Computed values

Within r2SCAN+rVV10, the band of the symmetric Si-Cl stretch of Cl bonded to Si (mixed with the Ge-Si stretch of Si bonded to three Cl and Ge; skeletal bend at Si bonded to three Cl and Ge; one mode per cell) at the reacting site after the step SiCl2(g) + Cl* → SiCl3* (at a surface Ge atom next to Si) on chlorine-terminated Si(001) 2×1 surface (2.4 nm² surface cell) (remark: the product may have lower forms) is found to have a harm. freq. of 509 cm-1. Within r²SCAN, an O atom (bonded to 1 In, 1 Ga and 2 Zn; 3.11 Å from the defect) at interstitial H (charge -1; as a hydroxyl; nearest metals Zn at 2.3 Å, Zn at 2.4 Å, Ga at 3.0 Å, In at 3.0 Å and Zn at 3.0 Å) in a-InGaZnO4 (low density, 5.53 g/cc) (remark: not checked against measurements; a learned potential made the glass; metals trap two of the electrons, and in HSE06 such forms are almost never as stable as charge +1; includes a lasting rearrangement of the glass; without the cell's charged background, about 0.2 eV higher per unit of positive charge; with the core hole its sign may differ) is found to have an initial-state O 1s core-level shift (CLS) from the mean O binding energy in the defect-free film of -0.19 eV and an initial-state chemical shift of the O 1s XPS binding energy from the same atom's defect-free value of -0.20 eV. Within GGA-PBEsol, interfacial Si at coincident Mo(110)/Ti(0001) (one impurity atom per 1.05 nm², near-coincidence match of 15:14 surface cells, in-plane rotation 0.4°, misfit accommodated by straining the titanium 1.4% and -0.6%) (remark: the same calculation in r2SCAN missed its lab check; an idealized interface, with no sites tried inside the Ti; the partner has distorted) is found to have a solute-induced change in the work of separation per solute atom in the Rice-Wang model, solute on the Ti side after fracture (negative = embrittling) of 1.62 eV. Within RPBE//PBE0-D3(BJ), the gas-phase reaction RhO2 → Rh + O2 (remark: the same calculation in ωB97M-V missed its lab check on main-group barriers; the saddle lies below the separated products) is found to have a one-step enthalpy of activation, 298 K of 324.2 kJ mol⁻¹. Within GGA-PBEsol, wurtzite Al0.67Sc0.33N with Be on 6.25% of the cation sites and compensating vacancies on 2.08% of the N sites (stress-free, one quasi-random Al29Sc16Be3N47 cell, single domain) (remark: not checked against measurements) is found to have a C11 of 271 GPa, a C12 of 135 GPa, a C13 of 120 GPa, a C33 of 175 GPa and a C44 of 86 GPa. Within r2SCAN+rVV10//rev-vdW-DF2, BBB* → B2* + B* on the Al-terminated Al3Ti(110) surface (remark: not checked against measurements; the surface itself rearranges) is found to have a ΔE_r (each adsorbed species calculated separately) of 0.76 eV. Within ωB97M-V//ωB97X-D3(BJ), loss of S⁺ from gas-phase MoO2S⁺ leaving neutral MoO2 (remark: not checked against measurements) is found to have a dissociation energy at 0 K of 4.88 eV. Within rev-vdW-DF2, a single Mn adatom on uncoated AlN(10-10) (remark: the same calculation in r2SCAN+rVV10 missed its lab check on barriers; the search for paths was incomplete; a saddle lies slightly off the traced path) is found to have an E_a for hopping along the fast-diffusion direction of 0.331 eV and an adatom migration barrier for hopping in the second most favourable direction of 1.234 eV. Within HSE06 on r2SCAN geometries, an O atom (bonded to 1 In and 3 Zn; 3.74 Å from the defect) at an O vacancy holding one H (charge -1; as H on metal; the missing O was bonded to 1 In, 1 Ga and 2 Zn; nearest metals Zn at 1.6 Å, In at 2.0 Å, In at 2.2 Å, Zn at 2.3 Å and Ga at 3.0 Å) in amorphous In-Ga-Zn-O (In:Ga:Zn = 4:2:3) (remark: such values missed their lab check; a learned potential made the glass; it may ionize in a larger cell; metals trap two of the electrons, and in HSE06 such forms are almost never as stable as charge +1) is found to have a ¹⁷O NMR quadrupolar coupling parameter C_Q of -3.48 MHz. Within r2SCAN-D4//PBE0-D3(BJ), the gas-phase reaction AlCl2(hfac) → AlCl2 + hfac (hfac: hexafluoroacetylacetonato) (remark: not checked against measurements) is found to have an enthalpy of bond dissociation at 298 K of 562.2 kJ mol⁻¹. Within r2SCAN on HSE06 geometries, the fluorine-vacancy pair (F_O–Vac_In) in bixbyite In2O3 (charge -1, spin 1/2, on the In site with 6 O at a mean 2.19 Å, about C1 symmetry, nucleus: In with 6 O at 2.13 to 2.26 Å, 4.76 Å from the atom with the most spin) (remark: this charge is never the stable one; the isotropic part lacks core polarization) is found to have an A_iso(¹¹⁵In) of -40.3 MHz and an axial hyperfine parameter b for indium-115 (with A∥ = a + 2b) of 2.04 MHz. Within r2SCAN+rVV10, an unsupported (111) nanosheet comprising 5 cationic layers of m-Hf0.5Zr0.5O2 (P21/c) (Hf and Zr on alternating planes, each surface covered with 1 HF per 49 Å² cell) (remark: not checked against measurements) is found to have a d_1,2 (cation layers numbered from the surface, mean of both surfaces) of 2.831 angstrom and a d_2,3 (cation layers numbered from the surface, mean of both surfaces) of 2.834 angstrom.